Calculated properties

Compound; Space group; Case; Method; Remark; Result
cubic BaIn; Pm-3m, cubic; -; DFT (PBEsol); -; "D(E) averaged from about 0.4 eV below to about 0.4 eV above EF 0.799 states/eV per atom; relative energy E_rel (reference: P-1 structure) 42.40 meV/atom"
trigonal Ge2Sb2Se5; P3m1, trigonal; -; DFT-LDA; doubtful: it includes the strain energy of another functional's geometry; E − E(P-3m1 order, 29% unlike pairs) 44.28 meV/atom
tetragonal Zr5Ni4Al; P4/m, tetragonal; -; optPBE-vdW; doubtful: it includes the strain energy of another functional's geometry; formation energy per atom -0.5 eV per atom
monoclinic Ag2ZnGa2S5; Cm, monoclinic; -0.5% equibiaxial strain in (001); PET-MAD-S 1.6 (machine-learned potential); -; mean atomic volume 21 Å³ per atom
Ca3Ag2Ga; P4/mmm; +1% biaxial strain in the (100) plane; r2SCAN meta-GGA; -; "lattice constant c 11.48 Å; ρ_calc 4.470 g/cm^3; average nearest-neighbour interatomic distance 3.194 Å; minimum first-shell distance around Ag 3.204 Å; largest Ag–ligand distance in the first coordination shell 3.206 Å; ε⊥ (normal to the (100) plane) -0.571 %"
orthorhombic CuPtNi2Al2; Amm2, orthorhombic; uniaxially strained by +1.6% along [001], zero transverse strain; HSE06 hybrid DFT; -; "D(E) averaged from about 0.2 eV below to about 0.2 eV above EF 0.301 states/eV per atom; E(ε) − E(0) 2.351 meV/atom; uniaxial stress (tension positive) 3.583 GPa"
monoclinic InPbSb; Cm, monoclinic; -; PET-MAD-S 1.6 (machine-learned potential); -; mean atomic volume 30 Å³ per atom
orthorhombic Ta2TiMoSi4; Pmm2, orthorhombic; -1% uniaxial deformation along [010]; r2SCAN meta-GGA; -; "D(E) averaged from about 0.2 eV below to about 0.2 eV above EF 0.412 states/eV per atom; E(ε) − E(0) 1.013 meV/atom; uniaxial stress (tension positive) -1.884 GPa"
orthorhombic BaYLiTe3; Cmcm, orthorhombic; -; AM05; -; calculated band-gap energy 0.8 eV
tetragonal Cu5Hg2Al; I4/mmm, tetragonal; -; vdW-DF2; doubtful: it relaxed to a cell whose proportions differ from the given one's by over 8%; D(E) averaged from about 0.2 eV below to about 0.2 eV above EF 0.265 states/eV per atom
rhombohedral Co5PdNi2; R3m, rhombohedral; -; SevenNet-l3i5 (machine-learned potential); -; "Hill-averaged shear modulus GH 70.76 GPa; E_Hill 187.0 GPa; elastic stiffness constant C11 320.0 GPa; elastic stiffness constant C12 141.2 GPa; elastic stiffness constant C13 86.50 GPa; elastic stiffness constant C33 310.8 GPa"
rhombohedral BaSrZr2O6; R3m, rhombohedral; -; BEEF-vdW; -; formation energy per atom -3.4 eV per atom
orthorhombic In2Al2As3Sb; Fmm2, orthorhombic; -; SevenNet-0 (machine-learned potential); -; mean atomic volume 28 Å³ per atom
cubic BaMgYTaO6; F-43m, cubic; -; DFT (PBEsol); -; calculated band-gap energy 3.0 eV
monoclinic Ga3Al2N2Sb3; Cm, monoclinic; -; r2SCAN meta-GGA; -; formation energy per atom -0.2 eV per atom
orthorhombic Co3Ni3Cu2; Pmn21, orthorhombic; [010], [100] shear strain component = +2.25%; EAM (force field); -; "E(ε) − E(0) 0.978 meV/atom; shear stress 1.230 GPa"
tetragonal ScPt2Ga; P4/mmm, tetragonal; -; MACE-MPA-0 (machine-learned potential); -; "elastic stiffness constant C44 39.10 GPa; polycrystalline Poisson's ratio ν (Hill average) 0.356; longitudinal sound speed in the polycrystalline material 3.941 km/s; transverse acoustic velocity vT in polycrystalline form 1.864 km/s; elastic Debye temperature θD 245.6 K"
ilmenite NiTiO3; R-3, rhombohedral; +2% uniaxial deformation along [0001]; PBEsol+DMFT; -; calculated band-gap energy 3.4 eV
B3 ZnO; -; -; DFT (PBEsol); doubtful; median of the optical transition energies 4.831 eV
Au2CdGeS4; Pmn21; -; WC; -; calculated minimum direct band gap 1.329 eV
tetragonal Hf2Ir2Co2InGa; P-4m2, tetragonal; ordered, space group P-4m2, 100% unlike pairs; PBEsol+DMFT; -; "largest long-lived d-shell local moment in the paramagnetic state 0.744 μ_B; maximum short-time (τ = 0) d-shell moment 1.528 μ_B; m*/m_band 2.313"
wolframite-type MnMoO4; P2/c, monoclinic; (001) plane strained biaxially by -2.25%, remaining dimensions unchanged; MACE-MPA-0 (machine-learned potential); -; "E(ε) − E(0) 11.28 meV/atom; average of the two in-plane principal stresses (tension taken as positive) -7.043 GPa"
delafossite ScCuO2; R-3m, rhombohedral; -; r2SCAN-L; -; effective mass of electrons 0.73 mₑ
rhombohedral In2AlB2N5; R3m, rhombohedral; -; MS0; -; effective mass of electrons 0.23 mₑ